DFT results

When Li2Mg2NiRhIn2 (P-4m2, #115) is calculated with r²SCAN, the Re εr at 633 nm wavelength is -8.3 and the imaginary permittivity ε″ at 633 nm is 9.7.

We ran r²SCAN on AlB2-type CaGa2 (P6/mmm, #191) and found that its Re εr at 633 nm wavelength is 3.3 and its imaginary permittivity ε″ at 633 nm is 26.